tetragonal Ti3MnFe2 (No. 123), external pressure of 8 GPa
functional: r2SCAN+SOC
mean density of states in a window of roughly ±0.2 eV centred on E_F: 0.425 states/eV per atom
maximum site-projected spin moment: 1.092 Bohr magnetons
largest orbital moment magnitude on any atom: 0.012 Bohr magnetons

LuSb2O4Cl (P4/mmm)
functional: r2SCAN meta-GGA
lowest zone-center optical phonon frequency (negative if imaginary): 75.05 cm⁻¹
isotropic average of the lattice thermal conductivity tensor at room temperature: 4.293 W/m·K
lattice thermal conductivity perpendicular to the c axis at room temperature: 5.806 W/m·K
lattice thermal conductivity parallel to c (300 K): 1.266 W/m·K
isotropic average of the lattice thermal conductivity tensor at room temperature in the absence of isotopic disorder: 4.310 W/m·K